Within HSE06 ΔSCF on r2SCAN+rVV10 geometries, a surface Hf atom (bonded to 6 O, and to N of the adsorbate; 3.1 Å below the adsorbate-free surface's top heavy atom) beside the adsorbed product of the step O-H* + O-Hf(C5H5)(NMe2)2* → (O)2Hf(C5H5)(NMe2)* + HNMe2 (earlier: HfCp(NMe2)3 binds at O-H and loses NMe2 as HNMe2) on amorphous HfO2 bearing 6.7 OH groups per square nanometer (coverage = 0.84/nm2) (remark: its lab check passed, but had no case like this; one small patch, and a learned potential made the glass; the product may have lower forms; less sure for a transition metal in a compound) is found to have a ΔBE(Hf 4f7/2) vs. the substrate peak of 0.46 eV.